Calculated properties

Within HSE06 hybrid DFT, Na2TlLaBr6 [R3] is found to have a calculated Eg^dir of 4.94 eV, a bandgap calculated with spin–orbit coupling (SOC) of 4.55 eV and a calculated smallest direct gap including spin–orbit coupling (SOC) of 4.56 eV.

Within r2SCAN meta-GGA, NiRu2IrAl4 [R-3m] is found to have an electric field gradient Vzz at Ni of 0.33 ×10²¹ V/m², an EFG asymmetry (Ni) of 0.00, a magnitude of e²qQ/h at the Ni site of 1.29 MHz, a highest nuclear quadrupole resonance frequency of nickel of 0.643 MHz, an electric field gradient Vzz at Ru of 0.53 ×10²¹ V/m² and an EFG asymmetry (Ru) of 0.00.

Y3Pd2PtIn3 [P-62m] was studied in r2SCAN meta-GGA, where its Fermi-level density of states equals 0.90 per eV per atom.

Within r2SCAN meta-GGA, NdAu3Al7 [R-3c] is found to have an ε2 at 0.5 eV excluding the intraband (Drude) term of 22, an ε2 at 0.75 eV excluding the intraband (Drude) term of 19, an ε2 at 1 eV excluding the intraband (Drude) term of 28, an ε2 at 1.25 eV excluding the intraband (Drude) term of 31, an ε2 at 1.5 eV excluding the intraband (Drude) term of 29 and an ε2 at 2 eV excluding the intraband (Drude) term of 31.

Within r2SCAN meta-GGA, LaPd2BiSb [P4/nmm] is found to have a bandgap calculated with spin–orbit coupling (SOC) of 0.00 eV.

Within r2SCAN meta-GGA, CaPd2Zn10 [Fmmm] is found to have an electric field gradient Vzz at Ca of -1.56 ×10²¹ V/m², an EFG asymmetry (Ca) of 0.43, a magnitude of e²qQ/h at the Ca site of 1.54 MHz, a highest nuclear quadrupole resonance frequency of calcium of 0.324 MHz, an electric field gradient Vzz at Pd of -7.55 ×10²¹ V/m² and an EFG asymmetry (Pd) of 0.10.

Ti4MoBi2 [I4/mcm] was studied in r2SCAN meta-GGA, where its avg. Bader charge (Ti) equals 1.05 e, its avg. Bader charge (Mo) equals -1.74 e and its avg. Bader charge (Bi) equals -1.23 e.

Fe3Cr2Sb(PO4)6 [P1] was studied in r²SCAN+U shifted to the HSE06 gap, where its index of refraction at 50° to the b-axis for a wavelength of 589 nm equals 1.44, its index of refraction at 589 nm for light polarized 31° from the c-axis equals 1.71 and its index of refraction at 55° to the b-axis for a wavelength of 589 nm equals 1.76.